DFT results

Task: estimate the r2SCAN result for M'-LuTaO4 (space group P2/c).
Answer: shortest bond length from Ta to its first coordination sphere 1.869 angstrom and longest Ta–neighbour distance in the first coordination sphere 2.200 angstrom

Task: estimate the r2SCAN result for F$_{14}$NbSr$_{2}$Ta (space group Pm).
Answer: shortest bond length from Ta to its first coordination sphere 1.915 angstrom and longest Ta–neighbour distance in the first coordination sphere 2.011 angstrom